First-principles data

We ran HSE06 on r²SCAN geometries on a Ga atom (bonded to 4 O; 3.63 Å from the defect) at interstitial H (charge -1; as a hydroxyl; nearest metals Zn at 2.3 Å, In at 2.4 Å, Zn at 2.4 Å, Zn at 2.5 Å and Zn at 2.8 Å) in glassy InGaZnO<sub>4</sub> (remark: such values missed their lab check; a learned potential made the glass; it may ionize in a larger cell; metals trap two of the electrons, and in HSE06 such forms are almost never as stable as charge +1; includes a lasting rearrangement of the glass) and found that its quadrupole interaction constant C_Q of the ⁷¹Ga nucleus is -11.3 MHz.